Formula, Space group, Case, Functional, Remark, Net p spin on the atom (in its PAW sphere) [electrons]
monoclinic HfO2, P21/c, "V(O)–In(Hf) center, charge 0, spin 1/2, on the O site with 3 Hf at a mean 2.08 Å, about C1 symmetry, nucleus: O with 4 Hf at 2.13 to 2.32 Å, 4.11 Å from the atom with the most spin", DFT-HSE06, this charge is never the stable one, 0.016
α-quartz SiO2, P3221, "N on O's site next to interstitial Cu, charge -1, spin 1/2, about C1 symmetry, nucleus: O with 2 Si at 1.60 to 1.65 Å, 3.37 Å from the atom with the most spin", DFT-HSE06, this charge is never the stable one, 0.011